First-principles data

We ran HSE06 hybrid DFT on LiLu2NbO6 (space group P21/c) and found that its crystal density is 7.749 g/cc, its mean nearest-neighbour distance is 2.022 Å, its lattice parameter a is 5.256 Å, its unit-cell parameter b is 5.504 Å, its length of lattice vector c is 9.433 Å and its interaxial angle β in the conventional cell is 121.0 deg.

Experimentally, CuCl (F-43m) has a bulk modulus of 39.3 GPa (sphalerite). We ran PET-MAD-S 1.6 (machine-learned potential) on zinc-blende cuprous chloride and found that its K0 is 61 GPa.

When CoFe7 (space group Fm-3m, cubic) is calculated with SevenNet-0 (machine-learned potential), the cell volume per atom is 11.6 Å³/atom.

We ran HSE06+D3(BJ) on C22H12N2O2S (space group P-1, triclinic) (at p = 3 GPa) and found that its computed bandgap energy is 1.18 eV.

When ordered Ta0.5Nb0.5Se4 (space group P422, tetragonal) is calculated with r2SCAN meta-GGA, the density of states within about 0.2 eV of the Fermi energy is 0.241 states/eV per atom.

When PbSi4O9 (space group P-6c2) is calculated with DFT (PBEsol), the cell volume per atom is 12.0 Å³/atom.

When BaLi2Pd (space group Cmcm) is calculated with DFT-LDA, the density of states within about 0.2 eV of the Fermi energy is 0.482 states/eV per atom.

When ordered LuAs0.125P0.375Sb0.5 (space group I4/mmm, tetragonal) (in the unit cell of Sc8AsP3Sb4) is calculated with BEEF-vdW, the density of states within about 0.4 eV of the Fermi energy is 0.130 states/eV per atom.

When Hf4GaO8 (space group F-43m, cubic) is calculated with HSE06 hybrid DFT, the density of states within about 0.4 eV of the Fermi energy is 0.204 states/eV per atom.

When AuZnInSe3 (space group Cm) (on the lattice of AgZnInSe3) is calculated with DFT (PBEsol), the mean nearest-neighbour distance is 2.491 Å and the Au-site bond length averaged over the 4 nearest neighbours is 2.579 Å.

We ran HSE06 hybrid DFT on CsRbNiC2 (space group P-6m2, hexagonal) and found that its effective mass of electrons is 0.41 m_e.

We ran r2SCAN meta-GGA on a sheet of ZrSe2 and found that its electron affinity (EA) is 5.12 eV.

We ran rev-vdW-DF2 on TaCoS2 (space group P21/c, monoclinic) (at p = 6 GPa) and found that its density of states within about 0.4 eV of the Fermi energy is 0.687 states/eV per atom, its spin polarization around the Fermi energy is -18.18 % and its largest on-site spin moment is 0.435 μ_B.

We ran MACE-MPA-0 (machine-learned potential) on Zn4O3Se (space group I-42m, tetragonal) and found that its modulus of rigidity (Hill average) is 35.67 GPa, its E_VRH is 95.93 GPa, its elastic modulus C11 is 132.2 GPa, its elastic modulus C12 is 91.03 GPa, its elastic modulus C13 is 88.68 GPa and its elastic modulus C33 is 125.6 GPa.

When Pd2CuIn (space group P4/mmm, tetragonal) is calculated with r2SCAN+rVV10, the cell volume per atom is 15.0 Å³/atom.

When Li2TlCl5 (space group I4mm, tetragonal) is calculated with r2SCAN meta-GGA (remark: doubtful: two programs disagree under PBEsol), the cell volume per atom is 36.9 Å³/atom.

We ran HSE06 hybrid DFT on aluminum trichloride (space group R-3, rhombohedral) and found that its computed bandgap energy is 6.78 eV.

When In2Ga2NSb3 (space group P3m1) is calculated with DFT (PBEsol), the cell volume per atom is 27.0 Å³/atom.

When NpCo2 (space group R-3m, rhombohedral) is calculated with PET-OMat-S (machine-learned potential) (remark: doubtful), the modulus of rigidity (Hill average) is 40.67 GPa, the E_VRH is 110.5 GPa, the elastic modulus C11 is 188.2 GPa, the elastic modulus C12 is 104.5 GPa, the elastic modulus C13 is 99.47 GPa and the elastic modulus C33 is 191.8 GPa.

When ordered TiBr2.5Cl0.5 (space group Amm2, orthorhombic) is calculated with HISS (remark: doubtful: a missing or small moment may come from starting with too little spin, or none), the computed bandgap energy is 1.73 eV.

When C14H10N4 (space group P-1, triclinic) is calculated with HSE06+D3(BJ), the computed bandgap energy is 3.50 eV.

When Ru7Co3 (space group P-6m2, hexagonal) is calculated with SOGGA (remark: doubtful), the net spin moment is 0.36 μB per atom.

When KLaCl4 (space group P4/mmm, tetragonal) (in the unit cell of KLaBr4) is calculated with DFT (PBEsol), the elastic modulus C33 is 20.49 GPa, the elastic modulus C44 is 4.42 GPa and the Poisson's ratio νH in the Hill approximation is 0.219.

When Ta2Co9Ni (space group P4/mmm, tetragonal) is calculated with EAM (force field), the elastic modulus C44 is 108.2 GPa, the Poisson's ratio νH in the Hill approximation is 0.332, the polycrystalline longitudinal sound velocity is 5.241 km s⁻¹, the speed of sound (shear waves, polycrystal) is 2.627 km s⁻¹ and the Debye temperature from elastic wave velocities is 383.6 K.

When Al6BP7 (space group R3m, rhombohedral) is calculated with DFT (PBEsol), the effective mass of electrons is 0.22 m_e.

When SnCd3Se4 (space group I4/mmm) (-3% biaxial strain in the (001) plane) is calculated with DFT (PBEsol), the cell volume per atom is 22.3 Å³/atom.

When Fe2CoAl2Ga2 (space group Fmmm) (-4.5% biaxial strain in the (001) plane) is calculated with LAK, the density of states within about 0.2 eV of the Fermi energy is 0.351 states/eV per atom.

When orthorhombic indium(III) tungstate (+1.5% (001) biaxial strain) is calculated with HSE06 hybrid DFT, the maximum distance from O to its first-shell neighbors is 1.769 Å and the out-of-plane strain normal to (001) is -1.212 %.

When CaB2O3F2 (space group P31m) (on the lattice of SrB2O3F2) is calculated with HSE06+BSE, the binding energy of the first direct exciton is 1.106 eV, the optical gap (lowest bright exciton) is 7.326 eV and the 589 nm refractive index with excitonic contributions included is 1.642.

When SrTi2HfO6 (space group P4/mmm) (at 4 GPa) is calculated with DFT (PBEsol), the computed bandgap energy is 0.00 eV.

In experiments on BeO (bromellite, P63mc), the highest zone-centre phonon is 1097 cm⁻¹ (Raman). We ran PET-OMAD-S+D3(BJ) (machine-learned potential) on β-beryllia (remark: without LO-TO splitting) and found that its highest optical phonon frequency at Γ is 975 cm⁻¹.

When magnesium dicarbide (space group P42/mnm, tetragonal) is calculated with HSE06 hybrid DFT, the computed bandgap energy is 3.79 eV.